Crystal; Space group; Case; Method; Result
TlGa9(OH)10F20; P-1; -; r²SCAN; "rigidity modulus 50 GPa; Young's modulus of elasticity 122 GPa"
LiSrSc2Zn6; R3m; (0001) surface; r2SCAN+rVV10; surface energy 0.39 J/m²
La3Bi2Ga3O12; I4_1/acd; -; r²SCAN; clamped-ion permittivity ε∞ computed with the r2SCAN functional 4.73
ZnNiGeO4; Imma; -; r2SCAN+U; "maximum on-site magnetic moment 1.68 μB; saturation magnetization 0.00 T; min(E_non-FM) − EFM -6 meV per magnetic atom"